DFT results

| Crystal | Space group | Functional | Density [g/cm³] | Energy above competing phases [meV/atom] | Cohesive energy [eV/atom] | States at Fermi level [per eV per atom] |
|---|---|---|---|---|---|---|
| orthorhombic SrCaCuGe3 | Fmmm | DFT-r2SCAN | 4.99 | 1 | 3.84 | 0.15 |